Simulation summary

zinc-blende GeSi, Ni-for-Si substitution; r2SCAN, against HSE06's band edges; acceptor charge transition level referenced to the VBM 0.59 eV; deepest defect level measured from the nearest band edge 0.51 eV
MgCd4Te5 (space group I-4m2, #119), Sb-for-Te substitution; r2SCAN+rVV10, against HSE06's band edges; acceptor charge transition level referenced to the VBM 0.54 eV; deepest defect level measured from the nearest band edge 0.54 eV
InAlN2 (space group Pna2_1, #33), Be-for-In substitution; r2SCAN, against HSE06's band edges; acceptor charge transition level referenced to the VBM 1.12 eV; deepest defect level measured from the nearest band edge 1.12 eV
fergusonite LuNbO4 (space group C2/c), Si on Nb's site; r2SCAN, against HSE06's band edges; acceptor charge transition level referenced to the VBM 1.28 eV; deepest defect level measured from the nearest band edge 1.28 eV; defect luminescence band maximum 2.59 eV; defect capture barrier Eb (classical) 1.23 eV
Cu2ZnSiTe3S (space group Cm, #8), Al-for-Si substitution; a hydrogen-like model (on r2SCAN's band mass) (remark: a hydrogen-like estimate); acceptor charge transition level referenced to the VBM 0.03 eV; deepest defect level measured from the nearest band edge 0.03 eV
Be2Ge2As3P (space group C2, #5), Si-for-As substitution; a hydrogen-like model (on r2SCAN's band mass) (remark: a hydrogen-like estimate); acceptor charge transition level referenced to the VBM 0.04 eV; deepest defect level measured from the nearest band edge 0.04 eV
YAl7N8 (space group Cm, #8), Sr-for-Y substitution; r2SCAN, against HSE06's band edges; acceptor charge transition level referenced to the VBM 1.67 eV; deepest defect level measured from the nearest band edge 1.67 eV; defect luminescence band maximum 2.12 eV; defect capture barrier Eb (classical) 1.53 eV
Cd5Se4S (space group P3m1, #156), As-for-S substitution; r2SCAN+rVV10, against HSE06's band edges; acceptor charge transition level referenced to the VBM 0.58 eV; deepest defect level measured from the nearest band edge 0.58 eV; defect luminescence band maximum 0.62 eV; defect capture barrier Eb (classical) 0.26 eV
Ba3ScBi3 (space group Cmce), Zn on Sc's site; r2SCAN+rVV10, against HSE06's band edges; acceptor charge transition level referenced to the VBM 0.24 eV; deepest defect level measured from the nearest band edge 0.24 eV; defect luminescence band maximum 0.80 eV; defect capture barrier Eb (classical) 0.81 eV
K2NiF4-type strontium orthotitanate, Ga-for-Ti substitution; r2SCAN, against HSE06's band edges; acceptor charge transition level referenced to the VBM 0.74 eV; deepest defect level measured from the nearest band edge 0.74 eV
M'-type yttrium tantalate, Hf-for-Ta substitution; r2SCAN, against HSE06's band edges; acceptor charge transition level referenced to the VBM 1.19 eV; deepest defect level measured from the nearest band edge 1.19 eV
MgZn3Se4 (space group P-43m, #215), P-for-Se substitution; r2SCAN, against HSE06's band edges; acceptor charge transition level referenced to the VBM 0.93 eV; deepest defect level measured from the nearest band edge 0.93 eV
Ag2ZnIn2S5 (space group Cm), As on S's site; r2SCAN, against HSE06's band edges; acceptor charge transition level referenced to the VBM 0.86 eV; deepest defect level measured from the nearest band edge 0.38 eV; defect luminescence band maximum 0.65 eV; defect capture barrier Eb (classical) 0.49 eV
rhenium ditelluride (space group P-1, #2), C at an interstitial site; r2SCAN+rVV10, against HSE06's band edges; acceptor charge transition level referenced to the VBM 0.55 eV; deepest defect level measured from the nearest band edge 0.32 eV
BaSr3Ti4O12 (space group I4mm, #107), native O interstitial; r2SCAN, against HSE06's band edges; acceptor charge transition level referenced to the VBM 2.24 eV; deepest defect level measured from the nearest band edge 1.11 eV
HgZn2Se3 (space group Cc), Cu on Hg's site; r2SCAN+rVV10, against HSE06's band edges; acceptor charge transition level referenced to the VBM 0.72 eV; deepest defect level measured from the nearest band edge 0.72 eV